DFT results

| crystal | symmetry | theory | result |
|---|---|---|---|
| V2PdN(20-21) surface | P63/mmc | r2SCAN | specific surface energy 2.1 J/m² |
| Cu2GaAlS4 | I-4 | HSE06 | calculated E_gap 2.6 eV |